First-principles data

InSb15Br48 (22-1) (Cm) by r²SCAN+rVV10 → surface formation energy 0.2 J/m2
W31Ga (Fm-3m), (110) surface by r2SCAN → surface formation energy 3.4 J/m2
rock-salt argentous fluoride (311) (Fm-3m) by r2SCAN → surface formation energy 0.4 J/m2
TlThN (P4/nmm), (103) surface by r2SCAN → surface formation energy 0.9 J/m2
WC-type niobium(III) nitride (10-11) by r²SCAN+rVV10 → surface formation energy 3.4 J/m2
Ir8SbAs23 (100) (Pm) by r2SCAN (remark: may be polar) → surface formation energy 1.3 J/m2
Cd8Al8BiSb7Te8 (P1), (110) surface by r2SCAN → surface formation energy 0.5 J/m2
LiGe3SbTe5 (0001) (R3m) by r2SCAN (remark: may be polar) → surface formation energy 0.4 J/m2
In2ZnAg2S5 (510) (C222_1) by r²SCAN+rVV10 → surface formation energy 0.6 J/m2
In3AuZr4 (001) (P4/mmm) by r2SCAN → surface formation energy 1.9 J/m2
LaPb2Bi2 (Cmcm), (010) surface by r²SCAN+rVV10 → surface formation energy 0.5 J/m2
Al4Ta11 (201) (P4_2/mnm) by r2SCAN → surface formation energy 2.6 J/m2